- WPtSe4 [C2/m]: r2SCAN+rVV10 density of states within about 0.2 eV of the Fermi energy 0.454 states/eV per atom
- V2Bi5O12 [C2/m], ferromagnetic configuration: WC direction-averaged hole mass m_h (harmonic mean) 1.276 m_0, highest spin magnetic moment among all atomic sites 0.496 μ_B
- Cr7Sn [I4/mmm]: PBEsol (remark: doubtful) v_t (polycrystal) 3.695 km/s, θ_D from the mean sound velocity 526.7 K
- GaAl4BAs6 [P3m1]: r2SCAN bulk modulus K 80 GPa